Simulation summary

compound & symmetry & system & functional & remark & result \\
\hline
PbZr3O7 & P21/m & F dopant on an O site (FO) (site 6 of 7), site fraction 1/28 & DFT (LDA) & - & theoretical largest energy gap near the Fermi level 2.326 eV; theoretical energy separation between the highest filled and lowest empty states 0.115 eV \\
Hf3Zr2S6Te4 & P1 & neutral Te-on-S antisite (site 6 of 6), 30-atom cell & rVV10 & doubtful: it relaxed to a cell whose proportions differ from the given one's by over 8% & density of states N(E) averaged over approximately EF ± 0.4 eV 0.233 states/eV per atom \\
Cd3Zn4Te7 & P1 & Bi dopant on a Cd site (BiCd) (site 2 of 3), site fraction 1/6 & DFT (LDA) & - & theoretical largest energy gap near the Fermi level 0.634 eV; theoretical energy separation between the highest filled and lowest empty states 0.000 eV \\
SnGe4S2Se3 & R3m & (11-20) surface plane, film thickness 3.9 Å & DFT (PBEsol) & - & mean nearest-neighbor separation 2.507 Å; slab thickness between the outermost nuclei 2.317 Å; shortest interatomic distance 2.431 Å \\